AlSiCN in P3m1; PBEsol; polycrystalline shear modulus in the Voigt-Reuss-Hill approximation 142.7 GPa; E_VRH 349.0 GPa; stiffness matrix element C11 440.0 GPa; stiffness matrix element C12 121.4 GPa; stiffness matrix element C13 84.17 GPa